PBEsol on HSE06 geometries gives Y_Si in Si-I (charge 0, spin 1/2, about C1 symmetry, nucleus: Si with 3 Si at 2.30 to 2.34 Å and 1 Y at 2.70 Å, 5.12 Å from the atom with the most spin) (remark: sensitive to the k-mesh) a net spin on the atom (in its Voronoi cell) of 0.097 electrons.
DD-PBE0 on HSE06 geometries predicts that C_i in beta-Si3N4 (charge 0, spin 1, about Cs symmetry, nucleus: Si with 4 N at 1.73 to 1.74 Å, 5.25 Å from the atom with the most spin) has a net spin on the atom (in its Voronoi cell) of 0.003 electrons.
PBEsol on HSE06 geometries gives C on O's site next to F on O's site in monoclinic HfO2 [P21/c] (charge 0, spin 1/2, on the O site with 4 Hf at a mean 2.20 Å and the O site with 3 Hf at a mean 2.08 Å, about C1 symmetry, nucleus: Hf with 5 O at 2.07 to 2.17 Å, 1 F at 2.21 Å and 1 C at 2.23 Å, 2.23 Å from the atom with the most spin) (remark: this charge is never the stable one) a net spin on the atom (in its Voronoi cell) of 0.055 electrons.
HSE06 gives the (Ti_Si–V_C) defect complex in 4H-SiC (4H polytype, charge -1, spin 1/2, on the hexagonal site of C and the quasi-cubic site of Si, about Cs symmetry, nucleus: Si with 4 C at 1.88 to 1.89 Å, 5.18 Å from the atom with the most spin, mean of 2 alike) a net spin on the atom (in its Voronoi cell) of 0.018 electrons, a net s spin on the atom (in its PAW sphere) of 0.003 electrons, a net p spin on the atom (in its PAW sphere) of 0.008 electrons and a net d spin on the atom (in its PAW sphere) of 0.002 electrons.
r2SCAN on HSE06 geometries gives the (C_O–F_i) defect complex in alpha-quartz SiO2 [P3_221] (charge 0, spin 1/2, about C1 symmetry, nucleus: F with 1 C at 1.36 Å, part of the defect, 1.36 Å from the atom with the most spin) a net spin on the atom (in its Voronoi cell) of 0.107 electrons.
HSE06 gives C on N's site next to a vacancy of N in wurtzite AlN [P63mc] (charge +1, spin 1/2, about Cs symmetry, nucleus: Al with 4 N at 1.87 to 1.91 Å, 2.98 Å from the atom with the most spin, mean of 2 alike) a net spin on the atom (in its Voronoi cell) of 0.003 electrons, a net s spin on the atom (in its PAW sphere) of 0.001 electrons and a net p spin on the atom (in its PAW sphere) of 0.001 electrons.
PBEsol on HSE06 geometries predicts that C_i in zinc-blende GaAs (charge +1, spin 1/2, about C2v symmetry, nucleus: Ga with 1 C at 1.90 Å and 2 As at 2.36 Å, 1.9 Å from the atom with the most spin) has a net spin on the atom (in its Voronoi cell) of 0.002 electrons.
DD-PBE0 on HSE06 geometries predicts that V_Si in zinc-blende Si0.5Ge0.5 (an ordered alloy, charge -2, spin 1, about C3v symmetry, nucleus: Si with 4 Ge at 2.40 to 2.44 Å, 2.44 Å from the atom with the most spin, mean of 6 alike) (remark: the ground state is unsure) has a net spin on the atom (in its Voronoi cell) of 0.057 electrons.
HSE06 gives interstitial O in monoclinic ZrO2 [P21/c] (charge +1, spin 1/2, about C1 symmetry, nucleus: Zr with 8 O at 2.10 to 2.30 Å, 2.19 Å from the atom with the most spin) (remark: this charge is never the stable one) a net spin on the atom (in its Voronoi cell) of -0.013 electrons, a net s spin on the atom (in its PAW sphere) of -0.002 electrons, a net p spin on the atom (in its PAW sphere) of -0.001 electrons and a net d spin on the atom (in its PAW sphere) of -0.010 electrons.
DD-PBE0 on HSE06 geometries gives Cr_In in bixbyite In2O3 (charge +1, spin 1, on the In site with 6 O at a mean 2.19 Å, about C2 symmetry, nucleus: Cr with 6 O at 1.90 to 2.12 Å, part of the defect and with the most spin) a net spin on the atom (in its Voronoi cell) of 2.056 electrons.
DD-PBE0 on HSE06 geometries predicts that V_P in ZB InP (charge +2, spin 1/2, about C3v symmetry, nucleus: In with 3 P at 2.51 Å, 4.64 Å from the atom with the most spin) (remark: this charge is never the stable one) has a net spin on the atom (in its Voronoi cell) of 0.138 electrons.
HSE06 gives Al_Si in hafnon (HfSiO4) (charge 0, spin 1/2, about Cs symmetry, nucleus: Al with 4 O at 1.70 to 1.82 Å, part of the defect, 1.82 Å from the atom with the most spin) (remark: a lower, rearranged state exists) a net spin on the atom (in its Voronoi cell) of -0.006 electrons, a net s spin on the atom (in its PAW sphere) of -0.003 electrons and a net p spin on the atom (in its PAW sphere) of -0.006 electrons.